formula  symmetry  case  theory  remark  isotropic component of the aluminum-27 hyperfine interaction [MHz]  ²⁷Al anisotropic hyperfine constant b (A∥ = a + 2b) [MHz]
aluminium nitride  -  Sn dopant on an Al site (SnAl), charge 0, spin 1/2, about Cs symmetry, nucleus: Al with 4 N at 1.89 to 1.90 Å, 5.22 Å from the atom with the most spin  hybrid DFT (HSE06)  this charge is never the stable one; rough, as it's sensitive to the k-mesh; the isotropic part lacks core polarization  9.93  0.32
alpha-Al2O3  R-3c  Ca on Al's site, charge 0, spin 1/2, about C1 symmetry, nucleus: Al with 6 O at 1.84 to 2.00 Å, 1.87 Å from the atom with the most spin  DD-PBE0 on HSE06 geometries  the isotropic part lacks core polarization  -11.7  0.94
cubic yttrium(III) oxide  Ia-3  Zr–Al complex (ZrY–AlY), charge 0, spin 1/2, on the Y site with 6 O at a mean 2.28 Å and the Y site with 6 O at a mean 2.28 Å, about C1 symmetry, nucleus: Al with 4 O at 1.82 to 1.86 Å, part of the defect, 3.26 Å from the atom with the most spin  r²SCAN on HSE06 geometries  the isotropic part lacks core polarization  39.0  0.53
4H-carborundum  P6$_{3}$mc  Cl–Al complex (ClC–AlSi), 4H polytype, charge -1, spin 1/2, on the hexagonal site of C and the quasi-cubic site of Si, about C1 symmetry, nucleus: Al with 3 C at 1.92 to 1.93 Å and 1 Cl at 2.25 Å, part of the defect, 3.8 Å from the atom with the most spin  r²SCAN on HSE06 geometries  the isotropic part lacks core polarization  0.40  0.15